Simulation summary

Calculations on Mo8Cr (I4/mmm) with r²SCAN yield a D(E) averaged from about 0.4 eV below to about 0.4 eV above E_F of 0.630 states/eV per atom.
Calculations on aluminum on the zinc site (Al_Zn) in K2NaZnF6 (I4/m) (1 out of 4) with SG4 (remark: doubtful: it includes the strain energy of another functional's geometry) yield a ΔE_sub of -7.83 eV.
Calculations on In substituting for Al (site 1 of 3) in Y2IrPt3Al4 (P-4m2) (1 in 16) with r²SCAN+SOC (remark: doubtful: it includes the strain energy of another functional's geometry) yield a ΔE_sub of 1.07 eV.
Calculations on a two-dimensional structure of VSe2 (R3m) (1-layer-thick film) with r²SCAN+rVV10 yield a CBM depth below vacuum of 5.25 eV.